{"compound": "skutterudite As3Ir", "system": "O incorporated on the As sublattice, at the defect's most favorable μ limit", "method": "r²SCAN with HSE06 band edges", "midgap formation energy [eV]": 2.03}
{"compound": "wurtzite SZn", "system": "In incorporated on the Zn sublattice", "method": "r²SCAN with HSE06 band edges", "unpaired electron count at charge +1": 0.00, "unpaired electron count at charge 0": 1, "unpaired electron count at charge -1": 0.00}
{"compound": "BiGd3O7", "space_group": "No. 2", "method": "r2SCAN meta-GGA", "cell volume per atom [Å³ per atom]": 14}
{"compound": "sapphire (Al2O3)", "system": "N incorporated on the O sublattice adjacent to N incorporated on the O sublattice", "method": "HSE06 hybrid DFT", "remark": "the host may rearrange around N_O–N_O(+3)", "trap level E_t − E_v (3+/2+) [eV]": 0.94, "trap depth E_c − E_t (3+/2+) [eV]": 7.16}
{"compound": "CdO2Se2Sr2Zn", "space_group": "No. 156", "system": "neutral missing Sr atom, Wyckoff position 1b at (1/3, 2/3, 0.48), in the Sr-rich limit", "method": "r2SCAN meta-GGA", "unrelaxed formation energy E_f [eV]": 9.12}
{"compound": "CuB(S0.75Se0.25)2", "space_group": "No. 122", "system": "random alloy", "method": "r2SCAN meta-GGA", "avg. NN spacing (B–S) [Å]": 1.95, "avg. NN spacing (B–Se) [Å]": 2.07}
{"compound": "TlAgS", "space_group": "Pnma", "system": "(001) surface, ending in Ag over S", "method": "r2SCAN meta-GGA", "outward displacement of the outermost Ag atoms relative to the slab centre [Å]": -1.57}
{"compound": "NiZnP2O7", "space_group": "C2/m", "system": "random alloy", "method": "r²SCAN+U", "avg. NN spacing (Ni–O) [Å]": 2.04, "avg. NN spacing (Zn–O) [Å]": 2.03}
{"compound": "HfO2", "space_group": "No. 29", "system": "La incorporated on the Hf sublattice adjacent to Sc incorporated on the Hf sublattice", "method": "PBE0", "pair binding energy (energy released on pairing) for La(Hf)^- + Sc(Hf)^- → (La(Hf)–Sc(Hf))^2- [eV]": -0.11}
{"compound": "InF2", "space_group": "C2/c", "system": "(100) surface, ending in half a plane of In over F", "method": "r2SCAN meta-GGA", "outward displacement of the outermost In atoms relative to the slab centre [Å]": -0.28}
{"compound": "CaMg2Ni9", "space_group": "R-3m", "system": "(0001) surface, ending in half a plane of Ni over Mg", "method": "r2SCAN meta-GGA", "workfunction [eV]": 3.5}
{"compound": "Fe2Te2Y5", "space_group": "No. 63", "method": "r²SCAN+rVV10", "NN Fe–Fe separation [Å]": 2.34, "d_NN(Y–Fe) [Å]": 2.88, "d_NN(Y–Te) [Å]": 3.14}
{"compound": "CuAu-ordered GaAlAs2", "space_group": "P-4m2", "system": "O on As's site, in the growth that favours it most", "method": "r²SCAN with HSE06 band edges", "formation energy E_f of the defect with charge +1 for a Fermi level at the top of the valence band [eV]": 1.87, "formation energy E_f of the defect with charge -1 for a Fermi level at the top of the valence band [eV]": 4.01, "formation energy E_f of the defect with charge -2 for a Fermi level at the top of the valence band [eV]": 5.92, "formation energy E_f of the defect with charge -3 for a Fermi level at the top of the valence band [eV]": 8.55}
{"compound": "MgMoN2", "space_group": "P63/mmc", "system": "Tb on Mg's site", "method": "r²SCAN with HSE06 band edges", "remark": "further charges may be stable; 4f levels left out", "trap level E_t − E_v (+/0) [eV]": 1.20, "donor ionization energy (+/0) [eV]": 0.04}
{"compound": "sulvanite Cu3NbTe4", "space_group": "P-43m", "system": "(111) surface, ending in Nb over Te and, on the other side, ending in 3 Cu over 3 Te", "method": "r²SCAN+rVV10", "mean surface energy γ [J m⁻²]": 0.73, "half the trace of the mean surface stress tensor (tensile positive) [N/m]": 0.2}
{"compound": "GaNi2O4", "space_group": "No. 227", "system": "(1 0 0) slab, top layer Ni2O4, then Ga", "method": "r2SCAN meta-GGA", "workfunction [eV]": 5.6}